Compound; Space group; Case; experiment; Functional; Remark; Result
AuCu3-type ScIn3; Pm-3m; -0.5% biaxial strain in the (111) plane; -; r²SCAN; -; "energy relative to the unstrained cell 0.459 meV/atom; mean in-plane stress, positive in tension -0.583 GPa"
Pb5S3Se2; R-3m; (0001)-plane biaxial strain: +4.5%, cell clamped out of plane; -; PBEsol; -; "energy relative to the unstrained cell 38.77 meV/atom; mean in-plane stress, positive in tension 4.760 GPa"
Cu4NaSe3; P4/mmm; -; -; PBEsol; -; volume 18 Å³/atom
MoSe2; -; sheet; -; PW91; -; mean in-plane Young's modulus of the sheet 102.6 N/m
SnSi3O8; Immm; -; -; r²SCAN; -; volume 9 Å³/atom
tin dioxide; P3121; -; "SnO2 (rutile, P42/mnm): electronic permittivity = 4; SnO2 (tetragonal, P42/mnm): refractive index = 1.997 (293 K)"; PBE; -; "lowest optical phonon at the zone centre (negative if imaginary) 94.33 cm⁻¹; mean electronic relative permittivity 3.655; long-wavelength refractive index (mean over directions) 1.912"
Se5TaV; I4mm; -; -; PBE; -; "density 3.931 g/cm³; mean distance to the nearest neighbour 2.375 Å; lattice constant a 6.662 Å; lattice constant c 11.93 Å; mean distance from the Se site to its 2 nearest neighbours 2.422 Å"
gallium phosphate; I-4; -; -; PBE+D4; -; energy relative to the P3121 structure 22.96 meV/atom
N8Pb3Si3; C2; -; -; PBEsol; -; formation energy 0.0 eV/atom
As2Ga2P2PbSn; Cm; -; -; PET-MAD-S 1.6 (machine-learned potential); without LO-TO splitting; highest zone-center phonon frequency 299 cm-1
InS; -; sheet, +4.5% uniaxial strain along a shortest lattice vector, other dimensions held; -; PET-OMAD-S (machine-learned potential); without LO-TO splitting; highest zone-center phonon frequency 275 cm-1
NbO4W; -; two-dimensional (2D) nanosheet; -; PBE; -; work function 7.1 eV
Bi2CsLaO7; P4/mmm; -; -; PBE; -; formation energy -1.5 eV/atom
BaO6SnTi2; P4/mmm; -; -; MACE-MPA-0 (machine-learned potential); without LO-TO splitting; highest zone-center phonon frequency 648 cm-1
Cd3HgSe4; P-43m; -; -; HSEsol; -; calculated smallest direct gap 0.979 eV
TiHfCN; P4/mmm; -; -; PBE; -; lowest optical phonon at the zone centre (negative if imaginary) 218.0 cm⁻¹
As2MgSn; P3m1; -; -; SCAN; -; density of states within about 0.2 eV of the Fermi level 0.070 states/eV per atom
WMo2ReSe8; Pmm2; -; -; GFN1-xTB (tight binding); doubtful: it relaxed to a cell whose proportions differ from the given one's by over 8%; "density of states within about 0.4 eV of the Fermi level 0.243 states/eV per atom; shear modulus (Hill average) 23.40 GPa; Young's modulus (Hill average) 59.76 GPa; Poisson's ratio (Hill average) 0.277"
H2NbO6Ta; R-3; -; -; r²SCAN; -; mean electron effective mass 0.57 m_e
PdCo; R-3m; -; -; PET-OMat-S (machine-learned potential); -; volume 13 Å³/atom
SSeTeZn3; P3m1; -; -; PET-OMat-S+D3(BJ) (machine-learned potential); -; volume 23 Å³/atom
Cd3GaN; Pm-3m; -; -; PBE; -; density of states within about 0.2 eV of the Fermi level 0.614 states/eV per atom
CoPtRuSi6; Imm2; (100)-plane biaxial strain: -0.5%; -; PBE; -; "longest distance from Ru to its first shell of neighbours 2.455 Å; strain normal to the (100) plane 0.641 %"
ScB3N4; P-6m2; on the lattice of AlB3N4; -; LDA; doubtful; density of states within about 0.2 eV of the Fermi level 0.197 states/eV per atom